Computed values

At the LDA level, monoclinic SnSi7 (P21/m) (ε_[001] = -0.8%, uniaxial) shows a density of states within about 0.4 eV of the Fermi level of 0.121 states/eV per atom, an energy relative to the unstrained cell of 0.522 meV/atom and a uniaxial stress, positive in tension of -1.071 GPa.